First-principles data

RuBiSe (P21/c, #14) by r²SCAN → speed of sound (shear waves, polycrystal) 2.707 km s⁻¹, Debye temperature from elastic constants 322.6 K
MgBe3O4 (Cm, #8) by PET-OMAD-S (machine-learned potential) → speed of sound (shear waves, polycrystal) 5.365 km s⁻¹, Debye temperature from elastic constants 887.2 K
Fe4SiGe3 (Im-3m) by HSE → speed of sound (shear waves, polycrystal) 2.157 km s⁻¹, Debye temperature from elastic constants 326.9 K
ordered PbCdS1.5Te0.5 (Pm, #6) by HISS → speed of sound (shear waves, polycrystal) 1.313 km s⁻¹, Debye temperature from elastic constants 141.8 K
ordered Ga1.5Al1.5BP4 (R3m, #160) by GGA-PBEsol → speed of sound (shear waves, polycrystal) 4.140 km s⁻¹, Debye temperature from elastic constants 522.0 K
GaB4P4Sb (Imm2, #44) by GGA-PBEsol → speed of sound (shear waves, polycrystal) 4.938 km s⁻¹, Debye temperature from elastic constants 669.1 K
GaAlS2Se (Cm, #8) by HSE → speed of sound (shear waves, polycrystal) 2.536 km s⁻¹, Debye temperature from elastic constants 291.9 K
Ba2Nb2O7 (C2/m, #12) by GGA-PBEsol → speed of sound (shear waves, polycrystal) 1.891 km s⁻¹, Debye temperature from elastic constants 234.0 K
Al3As2N (Cmc21, #36) by PET-OMat-S+D3(BJ) (machine-learned potential) → speed of sound (shear waves, polycrystal) 3.604 km s⁻¹, Debye temperature from elastic constants 461.1 K
PdPt2In3 (P-3m1) by PET-OMAD-S (machine-learned potential) → speed of sound (shear waves, polycrystal) 1.407 km s⁻¹, Debye temperature from elastic constants 183.2 K
MgBeSn2P2As2 (P1) by PET-OMat-S (machine-learned potential) → speed of sound (shear waves, polycrystal) 2.802 km s⁻¹, Debye temperature from elastic constants 321.3 K
aluminum niobate (AlNbO4) (P2/c, #13) by r²SCAN → speed of sound (shear waves, polycrystal) 4.355 km s⁻¹, Debye temperature from elastic constants 672.5 K